Calculated properties

1. trigonal HgPbS8Zn6 [P3m1, No. 156], on the lattice of CdHgZn6S8: DFT-PBEsol average nearest-neighbor distance 2.348 Å, average Pb-site bond length (4 nearest neighbors) 2.735 Å
2. trigonal RhRu5 [P-3m1, No. 164], -2.4% biaxial strain in the (0001) plane: r2SCAN+rVV10 near-Fermi-level density of states (DOS, window half-width ≈ 0.4 eV) 0.839 states/eV per atom, E(ε) − E(0) 36.06 meV per atom, ⟨σ∥⟩ (tension positive) -18.75 GPa